DFT results

| Compound | Space group | Case | Functional | Remark | Result |
|---|---|---|---|---|---|
| MnWIr6 intermetallic | P-6m2 | - | r2SCAN | not the ground state | bulk modulus 333 GPa |
| tetragonal platinous sulfide | - | Sn_{Pt} defect, 1 in every 16 substituted | HSE06 | doubtful: it includes the strain energy of another functional's geometry | substitution energy 1.3 eV |
| Ti3Nb2Ru5 intermetallic | P4/mmm | (101) surface plane, t_film = 12.0 Å | HISS | doubtful: it includes the strain energy of another functional's geometry | surface energy 3.0 J/m² |
| ordered Si0.5Ge0.25Sn0.25 | Pmm2 | Sn_{Si}^0 defect (site 2 of 4), 32-atom simulation cell | LDA | - | density of states within about 0.4 eV of the Fermi level 0.091 states/eV per atom |
| Y2AuP2O | C2/m | - | HSE06 | doubtful: it includes the strain energy of another functional's geometry | formation energy -1.8 eV per atom |
| W2SnTe4Se2 | - | sheet | r2SCAN | - | mean distance to the nearest neighbour 2.675 Å; height between the outermost atoms 3.863 Å; lattice constant a 3.409 Å; lattice constant b 20.40 Å; mean distance from Te to its 3 nearest neighbours 2.897 Å |
| Ta5Nb4Ru intermetallic | P4/mmm | (110) surface plane, t_film = 9.1 Å | r2SCAN | - | density of states within about 0.2 eV of the Fermi level 1.030 states/eV per atom |
| In2SnTeO8 | Cmmm | (010) surface, 10.5 Å film | HISS+SOC | doubtful: it includes the strain energy of another functional's geometry | surface energy 0.7 J/m² |
| chromium gallium selenide (CrGaSe3) | P2_1/m | nanosheet, 1 monolayer | HISS | - | electron affinity 4.5 eV |
| Hf2Ta3 intermetallic | - | (001) surface slab, thickness ≈ 9 Å, indexed as {433} in the underlying cubic cell, Ti substituted for the outermost Hf | vdW-DF2 | - | work function 3.3 eV |
| SrPt3 intermetallic | R-3m | V_{Sr}^0 defect (16-fold site), 36-atom simulation cell | optB88-vdW | - | density of states within about 0.4 eV of the Fermi level 0.598 states/eV per atom |
| strontium calcium gallium germanide (Sr2CaGa2Ge2) | Immm | (010) surface plane, t_film = 9.2 Å | r2SCAN-L | doubtful: it includes the strain energy of another functional's geometry | surface energy 0.9 J/m² |
| Sr2NiCu intermetallic | P6_3/mmc | (10-10) surface plane, t_film = 10.8 Å | HSEsol | - | work function 3.0 eV |
| sodium thallium chromium chloride (NaTl2CrCl6) | P-3m1 | (10-10) surface plane, t_film = 11.9 Å | PBEsol+DMFT | - | largest lasting moment of a d shell in the paramagnet 3.053 μB; largest instantaneous moment of a d shell 3.212 μB |
| trinickel nitride | P6_322 | V_{N}^0 defect, 24-atom simulation cell | r2SCAN | - | density of states within about 0.4 eV of the Fermi level 0.912 states/eV per atom |
| Ag2In intermetallic | Cmcm | (001) surface plane, t_film = 4.8 Å | r2SCAN | - | work function 4.3 eV |